When a Zn atom (bonded to 4 O; 3.89 Å from the defect) at an O vacancy (charge 0; the missing O was bonded to 2 Ga and 1 Zn; nearest metals Ga at 1.5 Å, Ga at 1.6 Å, Zn at 1.6 Å, Zn at 3.7 Å and Ga at 3.8 Å) in Ga-Zn-O in the amorphous phase (Ga:Zn at. ratio 2:1) is calculated with r2SCAN (remark: such values missed their lab check; a learned potential made the glass), the ⁶⁷Zn quadrupole coupling constant (C_Q) is 36.5 MHz and the electric field gradient asymmetry parameter is 0.36.